Relaxed structures from a DFT study of C on Si's site near the interface of nitrided SiO2 on the polar faces of 4H-SiC

They can include metastable forms and reference structures, such as a clean host or a free molecule. Learned potentials proposed many of the starting structures, and made any amorphous part.

A periodic cell (C167H6N26O124Si243, charge +1, net moment 1 μB), relaxed in HSE06:
566
Lattice="10.6704 11.089 0 -11.524 11.089 0 -0.4669 -0.38 26.8402" pbc="T T T"
C 7.566 11.772 0.561
C 3.289 7.276 0.71
C 0.204 7.925 0.705
C -9.49 13.139 0.74
C 1.592 13.131 0.709
C 2.857 18.37 0.706
C -0.225 19.018 0.703
C -0.964 2.921 0.826
C -4.768 6.495 0.776
C -1.447 13.985 0.756
C -5.188 17.586 0.77
C 1.213 5.043 0.893
N -2.733 8.747 0.948
N 8.374 8.767 0.912
N -5.697 9.528 0.93
N 5.406 9.548 0.894
N -0.558 10.94 0.921
C -3.559 11.685 0.931
N 4.576 12.447 0.944
C 0.773 16.126 0.871
N -0.977 22.042 0.922
N -1.852 5.8 1.039
N -8.647 10.229 0.967
N 2.448 10.23 0.961
N -6.522 12.443 0.955
N -4.439 14.662 0.993
N 6.667 14.677 0.994
N -7.334 15.355 1.002
N 3.761 15.353 0.99
N -2.284 16.887 1.023
Si -6.08 7.824 1.331
Si 5.026 7.838 1.312
Si -1.059 9.256 1.335
Si 7.104 9.99 1.278
Si 9.305 12.205 1.334
Si -1.48 20.362 1.322
Si -3.057 7.041 1.443
Si 1.99 8.531 1.356
Si -4.013 9.923 1.389
Si -6.96 10.732 1.405
Si 4.139 10.739 1.387
Si -9.946 11.397 1.384
Si 1.148 11.389 1.377
Si -1.793 12.173 1.355
Si -4.865 12.965 1.416
Si 6.255 12.972 1.37
Si -7.766 13.662 1.399
Si 3.331 13.659 1.381
Si 0.323 14.396 1.42
Si 2.512 16.587 1.435
Si -3.481 18.149 1.426
Si 1.562 19.622 1.36
Si 0.765 3.318 1.456
Si -2.323 4.113 1.46
Si 2.943 5.502 1.451
Si -0.164 6.229 1.496
Si -2.772 15.204 1.45
Si -5.689 15.845 1.46
Si 5.412 15.844 1.457
Si -0.597 17.321 1.487
C -6.112 7.747 3.236
C 4.991 7.758 3.219
C 1.989 8.481 3.247
C -0.976 9.219 3.238
C 7.128 10.014 3.202
C 9.256 12.205 3.232
C 1.561 19.57 3.25
C -1.4 20.312 3.228
C 0.744 3.319 3.316
C -2.269 4.067 3.322
C 2.88 5.551 3.315
C -0.124 6.271 3.342
C -3.126 7.028 3.313
C -3.981 9.978 3.281
C -6.96 10.715 3.284
C 4.139 10.717 3.268
C -9.947 11.453 3.269
C 1.148 11.452 3.262
C -1.835 12.206 3.255
C -4.829 12.931 3.299
C 6.28 12.927 3.257
C -7.814 13.665 3.286
C 3.278 13.662 3.27
C 0.302 14.401 3.285
C -2.697 15.154 3.31
C -5.671 15.901 3.321
C 5.423 15.897 3.319
C 2.447 16.637 3.301
C -0.553 17.36 3.332
C -3.548 18.129 3.295
Si 0.297 1.59 3.904
Si 2.45 3.816 3.934
Si -0.554 4.544 3.943
Si -3.546 5.303 3.945
Si 4.581 6.05 3.924
Si 1.587 6.772 3.927
Si -1.414 7.517 3.931
Si -4.409 8.255 3.918
Si 6.696 8.284 3.877
Si -7.393 8.986 3.892
Si 3.707 8.991 3.881
Si 0.719 9.722 3.892
Si -2.262 10.463 3.885
Si 8.835 10.472 3.863
Si -5.257 11.208 3.924
Si 5.847 11.213 3.894
Si -8.241 11.944 3.917
Si 2.857 11.941 3.905
Si -0.125 12.676 3.907
Si -3.122 13.424 3.917
Si 7.977 13.423 3.907
Si -6.107 14.169 3.933
Si 4.995 14.159 3.911
Si 2.017 14.901 3.914
Si -0.984 15.634 3.932
Si -3.971 16.402 3.936
Si 4.147 17.128 3.926
Si 1.158 17.86 3.922
Si -1.839 18.614 3.92
Si 0.292 20.814 3.891
C 0.297 1.595 5.791
C 2.444 3.824 5.812
C -0.552 4.556 5.817
C -3.545 5.307 5.82
C 4.578 6.053 5.806
C 1.584 6.78 5.812
C -1.414 7.523 5.811
C -4.409 8.258 5.809
C 6.693 8.271 5.78
C -7.39 8.99 5.793
C 3.708 8.992 5.784
C 0.724 9.724 5.785
C -2.263 10.466 5.78
C 8.834 10.467 5.764
C -5.254 11.213 5.812
C 5.846 11.214 5.791
C 2.86 11.949 5.795
C -8.237 11.951 5.805
C -0.126 12.685 5.791
C -3.115 13.427 5.802
C 7.982 13.425 5.796
C -6.098 14.174 5.812
C 5.001 14.168 5.796
C 2.013 14.91 5.796
C -0.979 15.644 5.807
C -3.969 16.401 5.812
C 4.147 17.135 5.807
C 1.157 17.867 5.807
C -1.839 18.614 5.802
C 0.297 20.813 5.784
Si 0.733 3.323 6.42
Si -2.267 4.069 6.418
Si 2.874 5.553 6.425
Si -0.131 6.291 6.422
Si -3.121 7.03 6.439
Si -6.111 7.765 6.437
Si 4.992 7.774 6.426
Si 2.006 8.502 6.432
Si -0.98 9.244 6.426
Si -3.973 9.982 6.426
Si 7.127 9.987 6.413
Si -6.962 10.716 6.431
Si 4.139 10.717 6.42
Si -9.946 11.448 6.409
Si 1.154 11.447 6.408
Si -1.835 12.187 6.407
Si 9.26 12.186 6.403
Si -4.821 12.938 6.432
Si 6.277 12.935 6.424
Si -7.801 13.679 6.426
Si 3.296 13.677 6.414
Si 0.306 14.413 6.415
Si -2.693 15.162 6.415
Si -5.675 15.904 6.433
Si 5.42 15.897 6.432
Si 2.443 16.637 6.421
Si -0.558 17.381 6.415
Si -3.548 18.128 6.425
Si 1.576 19.589 6.433
Si -1.409 20.336 6.419
C 0.735 3.329 8.298
C -2.271 4.08 8.287
C -5.252 4.812 8.317
C 2.877 5.556 8.3
C -0.134 6.301 8.295
C -3.116 7.034 8.325
C -6.11 7.767 8.322
C 4.991 7.772 8.314
C -9.095 8.502 8.327
C 2.005 8.504 8.326
C -0.978 9.251 8.314
C -3.972 9.985 8.312
C 7.125 9.988 8.304
C -6.962 10.718 8.321
C 4.138 10.72 8.314
C -9.942 11.446 8.286
C 1.157 11.446 8.284
C -1.834 12.185 8.28
C 9.261 12.185 8.278
C -4.819 12.945 8.315
C 6.277 12.944 8.31
C -7.793 13.686 8.299
C 3.304 13.686 8.291
C 0.309 14.419 8.293
C -2.698 15.172 8.282
C -5.677 15.906 8.317
C 2.448 16.642 8.297
C -0.562 17.39 8.288
C -3.544 18.128 8.314
C -1.407 20.342 8.309
Si -1.006 2.83 8.87
Si -3.967 3.585 8.94
Si 1.164 5.09 8.894
Si -1.829 5.796 8.94
Si -2.685 8.763 8.945
Si 5.419 9.49 8.948
Si -11.642 10.977 8.938
Si -0.542 10.976 8.938
Si -3.538 11.711 8.937
Si 7.558 11.712 8.936
Si -6.529 12.448 8.943
Si 4.569 12.449 8.94
Si -9.491 13.16 8.892
Si 1.608 13.16 8.888
Si -1.432 13.921 8.866
Si -4.393 14.677 8.937
Si 0.735 16.179 8.891
Si -2.257 16.889 8.933
Si -5.252 17.632 8.946
Si -3.113 19.856 8.941
Si -4.827 6.537 8.951
Si -7.813 7.27 8.962
Si 3.288 7.273 8.96
Si 0.292 8.013 8.956
Si -5.68 9.486 8.952
Si -8.671 10.227 8.959
Si 2.43 10.229 8.958
Si -7.381 15.411 8.952
Si 3.715 15.408 8.951
Si -0.138 19.103 8.954
C -1.012 2.833 10.716
C -9.479 13.154 10.75
C 1.62 13.153 10.746
C -1.438 13.923 10.711
C 0.739 16.195 10.749
C -3.959 3.595 10.831
C 1.166 5.106 10.753
C -1.824 5.798 10.838
C -4.822 6.542 10.842
C -2.682 8.776 10.834
C -5.686 9.48 10.847
C 5.414 9.484 10.846
C -11.633 10.99 10.839
C -0.533 10.989 10.838
C -3.535 11.72 10.828
C 7.561 11.721 10.831
C -6.533 12.453 10.833
C 4.565 12.453 10.833
C -4.384 14.686 10.826
C -2.251 16.89 10.831
C -5.248 17.635 10.838
C -3.11 19.868 10.832
C -7.819 7.266 10.864
C 3.28 7.269 10.864
C 0.281 8.013 10.861
C -8.677 10.225 10.866
C 2.424 10.227 10.867
C -7.376 15.417 10.857
C 3.72 15.415 10.858
C -0.149 19.104 10.859
Si 0.732 3.333 11.143
Si 0.306 14.422 11.139
Si -1.388 1.142 11.435
Si -2.231 4.062 11.439
Si -3.106 7.046 11.436
Si -3.98 9.998 11.447
Si -1.813 12.232 11.426
Si -4.825 12.962 11.431
Si 6.273 12.961 11.439
Si -2.657 15.153 11.43
Si -3.533 18.137 11.432
Si -5.231 4.82 11.478
Si 2.844 5.54 11.491
Si -0.121 6.274 11.491
Si -6.112 7.749 11.492
Si 4.987 7.753 11.489
Si -9.114 8.492 11.485
Si 1.984 8.494 11.487
Si -0.977 9.278 11.471
Si 7.12 10 11.453
Si -6.96 10.724 11.457
Si 4.141 10.726 11.462
Si -9.935 11.483 11.502
Si 1.165 11.483 11.502
Si -7.82 13.689 11.46
Si 3.278 13.688 11.461
Si -5.657 15.912 11.472
Si 2.417 16.627 11.491
Si -0.547 17.364 11.487
Si -1.406 20.369 11.472
C 0.734 3.332 12.866
C 0.31 14.42 12.862
C -1.369 1.174 13.331
C -3.097 7.064 13.3
C -3.99 10.013 13.329
C 7.111 10.013 13.338
C -6.964 10.715 13.345
C -1.794 12.263 13.319
C -4.841 12.979 13.296
C 6.258 12.977 13.307
C -2.618 15.144 13.344
C -3.522 18.152 13.296
C -2.194 4.054 13.356
C -5.189 4.836 13.39
C 2.825 5.507 13.428
C -0.13 6.255 13.444
C -6.129 7.724 13.41
C 4.97 7.729 13.407
C -9.13 8.486 13.368
C 1.966 8.489 13.372
C -0.982 9.314 13.376
C 4.139 10.716 13.352
C -7.835 13.708 13.366
C 3.262 13.705 13.369
C -5.615 15.928 13.383
C 2.398 16.592 13.428
C -0.554 17.343 13.44
C -1.411 20.406 13.379
C -9.932 11.511 13.488
C 1.168 11.51 13.491
Si 0.358 1.844 13.889
Si -2.689 2.362 13.918
Si 2.21 3.741 13.881
Si -0.374 4.386 13.894
Si -3.43 5.338 13.923
Si -7.414 8.986 13.92
Si 3.683 8.988 13.924
Si -2.291 10.555 13.917
Si 8.805 10.558 13.939
Si -5.274 11.256 13.925
Si 5.832 11.255 13.944
Si -0.068 12.932 13.884
Si -3.114 13.452 13.898
Si 1.784 14.827 13.88
Si -0.799 15.473 13.888
Si -3.855 16.425 13.913
Si -1.843 18.677 13.949
Si -6.543 5.966 14.049
Si 4.556 5.973 14.038
Si -1.42 7.59 13.956
Si -4.399 8.269 13.961
Si 6.701 8.268 13.963
Si -8.189 11.985 13.997
Si 2.912 11.983 14.006
Si -6.099 14.227 13.975
Si 4.997 14.223 13.983
Si 1.565 6.738 14.08
Si -10.379 9.749 14.059
Si 0.717 9.751 14.063
Si 1.141 17.825 14.079
C 0.733 3.305 15.179
C 0.304 14.39 15.175
H -4.387 8.271 15.442
H 6.714 8.261 15.443
O -3.137 5.472 15.537
O -7.609 8.95 15.542
O 3.48 8.95 15.546
O -2.539 10.735 15.549
O -3.128 13.285 15.536
O -3.555 16.547 15.527
O -2.699 2.199 15.556
O 8.558 10.744 15.575
O -7.877 12.078 15.62
O 3.227 12.072 15.629
O 4.571 5.708 15.679
N -1.594 7.799 15.67
N -5.226 11.515 15.667
N 5.885 11.513 15.687
N -6.135 14.217 15.739
N 4.957 14.21 15.745
O 4.134 16.78 15.691
N -2.009 18.876 15.663
N 0.73 9.447 15.813
N 0.311 20.528 15.804
N 1.622 6.812 15.86
N 1.21 17.896 15.859
Si -3.596 11.844 16.132
Si 7.508 11.855 16.183
H 0.717 3.277 16.267
Si -8.966 8.453 16.274
Si 2.123 8.452 16.279
Si -6.46 12.58 16.271
Si 4.645 12.572 16.284
H 0.286 14.362 16.263
Si -2.115 6.347 16.432
Si -2.525 17.419 16.416
O -0.747 5.471 16.711
Si -0.627 8.804 16.697
Si -6.498 15.617 16.709
Si 4.604 15.603 16.724
O -1.156 16.546 16.701
Si -1.038 19.879 16.689
Si 0.602 6.286 17.176
Si 0.19 17.363 17.172
O -4.959 5.198 17.705
O 0.021 7.714 17.723
O -3.575 11.929 17.706
O -5.409 16.301 17.719
O -3.296 17.871 17.732
O -0.387 18.789 17.714
O -2.884 6.809 17.75
O 2.581 8.443 17.807
O -8.51 8.473 17.803
O -1.327 9.73 17.84
O 7.519 11.979 17.762
O 3.527 15.048 17.842
O -7.616 15.065 17.787
O -1.717 20.795 17.836
O -6.625 12.645 17.89
O 4.512 12.633 17.902
Si -4.207 6.351 18.538
Si -4.665 17.509 18.489
O 1.161 5.691 18.602
O 5.951 7.754 18.619
O 0.728 16.782 18.614
Si -7.565 13.72 18.688
O 0.234 0.708 18.816
O -5.131 7.662 18.784
O -0.098 11.789 18.801
Si 3.617 13.704 18.751
O -9.049 13.125 18.866
O 2.133 13.109 18.946
Si -1.063 10.548 19.199
Si 10.018 10.495 19.224
Si -3.894 11.495 19.197
Si -8.642 8.924 19.327
Si 2.474 8.871 19.34
O -5 10.322 19.311
O 6.003 10.398 19.291
O -9.051 10.488 19.342
Si 7.209 11.486 19.255
O 2.088 10.44 19.364
Si -9.834 11.898 19.516
Si 1.344 11.862 19.537
Si 5.534 8.89 19.698
Si -5.572 8.862 19.767
O 8.558 10.793 19.77
O -2.475 11.016 19.782
O -3.629 5.788 19.93
O -4.122 17.066 19.942
Si 0.687 6.407 20.016
O 3.951 8.791 19.974
O -7.163 8.867 19.966
O -4.223 12.88 19.963
Si 0.253 17.537 20.008
O -0.946 6.228 20.12
O 1.425 7.873 20.082
O 7.036 12.822 20.14
O -1.39 17.411 20.106
O 1.007 18.991 20.073
O 4.236 13.897 20.224
O -6.996 13.956 20.18
O -0.383 9.89 20.561
O -2.649 15.058 20.588
O -0.761 20.993 20.584
Si -2.733 16.694 20.677
Si -2.266 5.507 20.752
O -2.132 3.885 20.878
O 6.252 8.512 21.085
O 1.054 11.999 21.141
O -10.104 12.079 21.118
Si -3.652 13.898 21.077
O -4.978 8.54 21.235
Si -3.134 2.695 21.35
O 1.199 5.699 21.385
O 0.745 16.822 21.384
Si 4.738 13.699 21.743
Si -6.419 13.758 21.656
Si 0.276 10.732 21.799
Si -10.812 10.786 21.825
O -4.986 14.515 21.772
O 6.163 14.454 21.913
O -6.077 12.189 22.017
O -3.322 10.356 22.097
O -2.51 6.127 22.216
O 7.699 10.4 22.179
O 5.038 12.157 22.159
O -2.835 13.007 22.173
O -2.938 17.098 22.221
O -2.396 1.821 22.501
Si -4.392 9.233 22.539
Si 6.663 9.209 22.462
O -9.643 10.116 22.747
Si -2.471 11.548 22.703
O -0.486 0.072 22.821
O 1.282 9.943 22.783
O -0.921 11.268 22.755
O -7.472 14.184 22.784
O 3.598 14.203 22.758
Si 1.309 5.782 22.986
Si 8.614 11.413 23.026
Si 0.878 16.909 22.984
O 5.385 9.811 23.237
O 7.371 8.109 23.36
O -5.498 10.019 23.423
O 1.872 4.358 23.465
Si -3.335 6.585 23.501
O 2.357 6.91 23.463
O -3.698 8.152 23.453
Si 4.902 11.314 23.533
Si -6.112 11.48 23.45
O 1.447 15.493 23.48
Si -3.778 17.653 23.465
O 1.897 18.063 23.459
O -4.676 5.705 23.688
O -5.115 16.769 23.687
O -0.068 6.092 23.762
O -0.507 17.204 23.753
O 3.342 11.288 23.879
Si 3.204 3.678 24.029
O -7.587 11.417 24.017
Si 2.774 14.767 24.012
Si 2.067 10.36 24.15
Si -8.911 10.465 24.155
O -3.041 11.622 24.305
O -5.095 12.498 24.466
O -6.491 7.321 24.636
O 8.241 11.099 24.586
C -3.827 12.589 24.632
O 4.599 7.327 24.689
O 4.201 4.703 24.771
Si -5.794 5.869 24.833
Si 5.304 5.875 24.84
O -2.432 6.512 24.813
Si 3.002 7.519 24.802
Si -8.076 7.566 24.782
O 5.751 11.938 24.78
O 3.775 15.782 24.775
O -2.878 17.614 24.789
O 2.56 9.049 24.921
O -8.414 9.125 24.869
O 2.192 13.654 25.04
Si -0.947 6.028 25.119
O 1.101 11.23 25.102
O -9.901 11.273 25.119
O -3.323 13.641 25.13
O -8.871 13.677 25.084
Si -1.389 17.156 25.1
O -0.034 2.149 25.241
O -0.49 13.224 25.186
O -2.806 2.352 25.369
O -1.1 4.452 25.494
Si 7.204 11.937 25.527
O -1.544 15.56 25.462
Si 1.452 1.682 25.709
Si 1.011 12.738 25.673
Si -1.74 14.017 25.817
Si -1.348 2.895 25.852
O 2.555 6.712 26.142
O 2.131 17.869 26.128
O -0.724 18.224 26.145
O -5.002 5.891 26.229
O -0.29 7.127 26.15
O -5.412 16.953 26.228
H 0.786 4.667 26.644
H 0.358 15.774 26.622
